When ordered In0.75Ga0.25Sb (space group P-4m2) is calculated with DFT (LDA), the bulk modulus K is 48 GPa.

When In3ScSe6Y2 (space group C2/m) is calculated with DFT (PBEsol) (remark: doubtful: it relaxed to a cell whose proportions differ from the given one's by over 8%), the bulk modulus K is 44 GPa.

When Ca2LaInN (space group P4/mmm) is calculated with DFT (PBEsol), the bulk modulus K is 58 GPa.

When MnGa2O4 (space group I-4) is calculated with DFT (PBEsol), the bulk modulus K is 90 GPa.